Calculated properties

an adatom of Sn on free-standing monolayer 1T-PtSe2 by rev-vdW-DF2 => preferred charge state when the Fermi level lies at the middle of the band gap 0.00 e
bixbyite In2O3 in Ia-3, N on O's site, net spin 1 μB at charge +2 and 0 μB at charge +1 by HISS (remark: one charge is never the lowest (negative U); the host also self-traps holes; such barriers missed their lab check, and real ones can be far lower) => Marcus-theory energy barrier to hole capture, initial charge +1 0.07 eV
a single Mn adatom on monolayer WS2 by DFT (PBEsol) (remark: the same calculation in r2SCAN+rVV10 missed its lab check on barriers; assumes that the spin changes freely along the path; functionals disagree on its spin) => lowest-barrier direction's hop activation energy 0.587 eV
polar orthorhombic (Pca21) HfO2 with Se on 1.56% of the anion sites, stress-free, Hf32O63Se cell, single domain, axis 1 the long one and 3 along the polarization as counted from fluorite by HSE06 hybrid DFT (remark: not checked against measurements) => stiffness matrix element C44 93 GPa, stiffness matrix element C55 88 GPa, stiffness matrix element C66 129 GPa